First-principles data

compound & space group & system & theory & remark & result \\
\hline
reactant complex of the gas-phase protolysis TaH3Cp2 + HBr → TaH2Cp2Br + H2 & - & singlet state & ωB97X-D3(BJ) & - & Ta–H separation for the bond that undergoes scission in the reaction 1.78 angstrom; Mayer bond order for the tantalum–hydrogen bond that undergoes cleavage in the reaction 0.78; H–Br separation for the bond that undergoes scission in the reaction 1.48 angstrom; Mayer bond order for the hydrogen–bromine bond that undergoes cleavage in the reaction 0.81; tantalum–bromine distance for the bond that the reaction forms 4.11 angstrom; Mayer bond index of the Ta-Br bond that the reaction creates 0.08 \\
hafnium oxide & #29 & lanthanum incorporated on the hafnium sublattice paired with an oxygen vacancy defect, charge 0, spin 1/2, on the O site with 3 Hf at a mean 2.10 Å, about C1 symmetry, nucleus: O with 4 Hf at 2.09 to 2.32 Å, 2.2 Å from the atom with the most spin & r2SCAN on HSE06 geometries & the electron may be partly the host's own; in a test radical the isotropic part was over 25% off the all-electron value & ¹⁷O hyperfine coupling (Axx + Ayy + Azz)/3 -22.0 MHz; anisotropic ¹⁷O hyperfine coupling constant b (A∥ = a + 2b) -5.84 MHz \\
amorphous indium gallium zinc oxide with an atomic ratio of In:Ga:Zn = 5:1:3 & - & Zn atom (bonded to 4 O at 1.93 to 2.02 Å), defect-free, melt-quenched sample 5 & DFT-r2SCAN & such values missed their lab check; a learned potential made the glass; the sign means little, as η is near 1 & ⁶⁷Zn quadrupolar coupling constant C_Q -22.3 MHz; quadrupolar asymmetry parameter ηQ 0.96 \\
gaseous Ta((CH3)3CNH)I4 & - & - & ωB97X-D3(BJ) & - & magnitude of the dipole moment 4.58 D \\
vitreous InGaZnO₄ & - & reaction In-O + NH3 → In-NH2 + H-O of one molecule with one In-O bond, at one 2.27 Å bond picked for a low product, with the attacked In bonded to 5 O, and the leaving O to 1 Ga, 2 Zn and 1 In at angles of 90°, 95° and 118° to the bond & r2SCAN+rVV10 & barely checked against measurements; a learned potential made the glass; other bonds change too; probably about 0.2 eV too low, to judge by coupled cluster on molecules; the search is unsure in glasses with a metal; the attacked bond doesn't fully break; includes a lasting rearrangement of the glass & ΔE‡ (relative to the separated gas molecule and glass) 1.68 eV \\
amorphous indium gallium zinc oxide with an atomic ratio of In:Ga:Zn = 3:1:1 & - & In atom (bonded to 6 O; to 5 O without the defect; 3.85 Å from the defect) at interstitial H (charge +1; as a hydroxyl; nearest metals In at 2.3 Å, In at 2.6 Å, In at 2.7 Å, In at 2.9 Å and In at 3.3 Å) & DFT-r2SCAN & not checked against measurements; a learned potential made the glass; includes a lasting rearrangement of the glass; without the cell's charged background, about 0.2 eV higher per unit of positive charge; with the core hole its sign may differ & In 1s binding energy shift without final-state effects, relative to the In average in the defect-free film -0.12 eV; defect-induced initial-state shift in the In 1s binding energy of the same atom -0.05 eV \\
gaseous Fe(CO)4 & - & name: tetracarbonyliron & binary-encounter-Bethe (BEB) theory on G0W0 levels//ωB97X-D3(BJ) & not checked against measurements; a ground state's spin is unsure & Maxwellian electron-impact ionization rate coefficient at Te = 2 eV 4.9e-16 m³/s; Maxwellian electron-impact ionization rate coefficient at Te = 3 eV 3e-15 m³/s; Maxwellian electron-impact ionization rate coefficient at Te = 5 eV 1.7e-14 m³/s; Maxwellian electron-impact ionization rate coefficient at Te = 10 eV 9.2e-14 m³/s \\
B-O hydrolysis step in the dissolution of borosilicate glass by liquid water (cluster model B(OH)₂-OSi(OH)₃) & - & no extra explicit waters, [etchant] = 1 mol/L, direct path with no adduct formed & ωB97M-V/SMD//B3LYP-D4 & this method missed its lab check; the change with temperature is unreliable & ΔG‡ at 80 °C (maximum rise in G from the reactants or any prior minimum) 146.3 kJ/mol; base-10 logarithm of the per-bond Eyring rate (s⁻¹) in neat water at 80 °C -8.8; ΔG‡ at 160 °C (maximum rise in G from the reactants or any prior minimum) 154.9 kJ/mol; base-10 logarithm of the per-bond Eyring rate (s⁻¹) in neat water at 160 °C -5.7 \\
β-gallium oxide & - & sulfur incorporated on the oxygen sublattice paired with an oxygen vacancy defect, O sites: CN = 3 to Ga, d_avg = 1.91 Å, and CN = 4 to Ga, d_avg = 2.01 Å, M = 0 μB (q = +2), 1 μB (q = +1), metastable at q = +1 & HISS & one charge is never the lowest (negative U); such values missed their lab check & vertical optical transition energy for electron ionization at q = +1 1.80 eV \\
clean a-Al₂O₃ slab & - & O atom (bonded to H and C, and to Al of the surface) of intact adsorbed acetylacetone (enol), at a coverage of 0.90/nm² & r2SCAN ΔSCF on r2SCAN+rVV10 geometries & one small patch, and a learned potential made the glass; at best metastable, as a reacted form is lower & O 1s core ionization energy (relative to the vacuum level of the surface with no adsorbate, calibrated using one experimental peak) 539.27 eV; O 1s relative binding energy (substrate line set to zero) 2.40 eV; initial-state component of the O 1s binding energy shift with respect to the substrate line 1.98 eV; final-state relaxation term in BE(O 1s) − BE(substrate O 1s) 0.42 eV \\
clean Si-Co-Si trilayer-terminated CoSi₂(111) & - & W atom (bonded to 5 Cl, and to Co and 2 Si of the surface) of intact adsorbed WCl5, at a coverage of 0.91/nm² & r2SCAN ΔSCF on r2SCAN+rVV10 geometries & its lab check passed, but had no case like this; may be in another magnetic state; its calibration, in a metal, may not carry over; at best metastable, as a reacted form is lower; less sure for a transition metal in a compound & W 4f7/2 core-level binding energy (CLBE, Fermi-level reference, aligned to one measured peak) 31.89 eV \\
amorphous In-Ga-Zn oxide (In:Ga:Zn = 3:2:1) & - & O atom (bonded to 3 In; 3.22 Å from the defect) at an O vacancy (charge 0; the missing O was bonded to 3 In and 1 Ga; nearest metals In at 1.9 Å, In at 2.1 Å, In at 2.4 Å, Ga at 2.4 Å and Ga at 3.7 Å) & DFT-r2SCAN & such values missed their lab check; a learned potential made the glass; it may ionize in a larger cell & nuclear quadrupole coupling constant C_Q of ¹⁷O 4.44 MHz; quadrupolar asymmetry parameter ηQ 0.54 \\
the gas-phase dissociation TiCl3(hmds) → TiCl2(hmds) + Cl & - & hmds: bis(trimethylsilyl)amido & PBE0-D3(BJ)//ωB97X-D3(BJ) & not checked against measurements & bond cleavage energy at 0 K 3.90 eV \\
bare GaN (10-10) substrate & - & surface Ga atom (bonded to 3 N, and to O of the adsorbate; level with the adsorbate-free surface's top heavy atom) beside intact adsorbed O2, at a coverage of 1.01/nm² & PBEsol ΔSCF on r2SCAN+rVV10 geometries & its lab check passed, but had no case like this & Ga 2p3/2 relative binding energy (substrate line set to zero) 0.45 eV \\
pentatungsten trisilicide & #140 & W₅Si₃ structure, under uniaxial tensile stress along [110] & DFT-PBEsol & - & tensile Cauchy stress σ at a strain of 1% 3.92 GPa; tensile Cauchy stress σ at a strain of 2.5% 9.20 GPa; tensile Cauchy stress σ at a strain of 5% 16.3 GPa; tensile Cauchy stress σ at a strain of 7.5% 21.6 GPa; tensile Cauchy stress σ at a strain of 10% 25.1 GPa \\
Ga-Zn-O in the amorphous phase (Ga:Zn at. ratio 1:1) & - & O atom (neighbours Ga at 1.94 Å (which has 4 O), Zn at 2.01 Å (4 O), Zn at 2.04 Å (4 O), Ga at 2.14 Å (4 O); 2.61 Å from the defect) at an O vacancy (charge 0; the missing O was bonded to 3 Ga; nearest metals Ga at 1.6 Å, Ga at 1.7 Å, Ga at 2.4 Å, Zn at 3.0 Å and Zn at 3.4 Å) & r2SCAN with half a core hole & such values missed their lab check; a learned potential made the glass & O K-edge XAS onset shift vs. the same atom in the defect-free structure -0.21 eV; ΔE_centroid (O K-edge XAS, relative to the same atom without the defect) -0.24 eV \\
the reaction SiCH3* → CH3* + Si* on Ni-terminated δ-Ni2Si(100) (axes b < a < c) precovered with 2.9 PF3 per nm² & - & 1.05 nm² cell & RPBE//rev-vdW-DF2 & - & forward barrier Ea,fwd, referenced to the adsorbed reactant 1.25 eV; Ea of the reverse step, with the products adsorbed apart as the reference 0.67 eV; ETS(covered) − ETS(clean), both relative to the gas phase 0.52 eV \\
atomic H adsorbed on Si-terminated IrSi(011) (axes b < a < c) precovered with 8.3 I per nm² & - & 1.57 nm² cell & RPBE//rev-vdW-DF2 & the same calculation in rev-vdW-DF2 missed its lab check on clean surfaces & E_f [reference species: H₂(g)] -0.31 eV; adsorption energy difference from the bare surface (positive if weaker) -0.08 eV \\
clean GaN(0001)-(2×2) with Ga adatoms & - & neutral Y atom on Ga's site, slab model with a 1.05 nm² lateral cell & r2SCAN+rVV10 & includes a rearrangement of the surface; the dopant has lost some of that site's bonds & mean length of the Y atom's bonds to the host (in an adatom's place) 2.83 Å \\
loss of one H atom from adsorbed CH₃C(CH₂)OH to the Al/Ru-terminated RuAl(110) surface, leaving CH₃C(CH)OH* and H* & - & - & harmonic transition-state theory on r2SCAN+rVV10//rev-vdW-DF2 & the same calculation in rev-vdW-DF2 missed its lab check on barriers; the slab's lower magnetic state isn't used & base-10 logarithm of the forward reaction rate constant in s⁻¹ at 200 °C 12.6; base-10 logarithm of the forward reaction rate constant in s⁻¹ at 300 °C 12.7; base-10 logarithm of the forward reaction rate constant in s⁻¹ at 400 °C 12.8; log10 of the reverse rate constant in s⁻¹ at 300 °C, per site at unit coverages 7.0; log10 of the fraction of gas-phase collisions with the surface that lead to reaction at 300 °C 0.0 \\
second activated complex formed as HF breaks the Si–N bond of Si(OH)₃–NH₂ (a cluster mimicking silicon nitride) in aqueous medium & - & 1 further explicit water, etchant at 1 mol/L, associative path; at this point: Si-N breaks & B3LYP-D4/C-PCM & - & Si–N(leaving group) distance 2.745 angstrom; unsigned wavenumber of the imaginary mode 68 cm-1 \\
clean nickel (111) surface & - & ordered monolayer of the carboxylic acid C5H10O2 (R-COOH → RCOO* + ½ H2, R = butyl), coverage 3.85 molecules nm⁻², 1 per surface cell & optB88-vdW on rev-vdW-DF2 geometries & not checked against measurements; uncertain by about 0.2 μB & change in the ferromagnetic slab's spin magnetic moment on monolayer formation 0.1 μB per molecule \\
reaction Ru(cyclo[C(CHCH3)CHCHCHCH])(EtCp)* → Ru(EtCp)* + cyclo[C(CHCH3)CHCHCHCH]* on Ru(10-11) & - & - & harmonic transition-state theory on RPBE//rev-vdW-DF2 & an adsorbate's ring lies on the surface, and has nearly left its metal; close to its periodic image, so may depend on the cell's size; no saddle, and the path may rise further & base-10 logarithm of the forward reaction rate constant in s⁻¹ at 200 °C 1.7; base-10 logarithm of the forward reaction rate constant in s⁻¹ at 300 °C 3.8; base-10 logarithm of the forward reaction rate constant in s⁻¹ at 400 °C 5.3 \\
single Cr adatom at a close-packed step of Rh(100) & - & - & transition-state theory on RPBE with PBEsol's prefactor & the same calculation in r2SCAN+rVV10 missed its lab check on barriers; functionals disagree on its spin; the prefactor is assumed, and may be tenfold off & exchange rate per path for step descent at 25 °C 200 s⁻¹; exchange rate per path for step descent at 100 °C 25000 s⁻¹; exchange rate per path for step descent at 250 °C 5.9e+06 s⁻¹; exchange rate per path for step descent at 400 °C 1.2e+08 s⁻¹ \\